| compound | symmetry | theory | result |
|---|---|---|---|
| Y$_{3}$MnIn$_{3}$Ge$_{2}$ | P-62m, #189 | r2SCAN meta-GGA | shear modulus 47.4 GPa; Young's modulus 118 GPa; Poisson's ratio ν 0.24; mass density 6.70 g/cm^3; modulus of hydrostatic compression 75.9 GPa; universal anisotropic index 0.22 |
| BaCo2P2 | P3221 | r2SCAN shifted to the HSE06 gap | RI (long-wavelength limit) 6.37; high-frequency dielectric constant 40.6; refractive index at 589 nm 3.05; long-wavelength refractive-index anisotropy 0.165; birefringence at 589 nm 0.075; photon energy at which the direct absorption coefficient reaches 1 μm⁻¹ 0.71 eV |
| AuInSn | P4$_{2}$/mmc, #131 | r2SCAN meta-GGA | N(E$_{F}$) 0.34 per eV per atom |
| KEr$_{2}$Cu$_{3}$Se$_{5}$ | Cmcm, #63 | r2SCAN shifted to the HSE06 gap | RI (long-wavelength limit) 2.71; high-frequency dielectric constant 7.34; refractive index at 589 nm 3.04; long-wavelength refractive-index anisotropy 0.141; birefringence at 589 nm 0.205; photon energy at which the direct absorption coefficient reaches 1 μm⁻¹ 2.41 eV |
| LaRh4Zn8 | I4/mmm | r2SCAN meta-GGA | per-atom electron population of the occupied Zn(3d) states 10; occupied Zn 3d band center relative to the Fermi level -7.39 eV |
| Mg3Zr2Ga3 | Pmmm | r2SCAN meta-GGA | worst-axis resistivity scaling figure of merit ρ$_{0}$ × λ 25.6 ×10⁻¹⁶ Ω m² |
| Sc2ZrTiP4 | P2/m | r2SCAN meta-GGA | Re(ε) at 633 nm 5.4; imaginary part of the dielectric function at 633 nm 11 |
| MgZr$_{2}$Zn$_{6}$ | P6/mmm, #191 | r2SCAN meta-GGA | Re(ε) at 633 nm -1.8; imaginary part of the dielectric function at 633 nm 20 |